HSE06 hybrid DFT run on ordered Mg₀.₅Zn₀.₅Se (P-4m2), substitutional iron on the magnesium site finished: spectral width of the emission at T = 300 K (e⁻ capture, initial q = +1) = 0.32 eV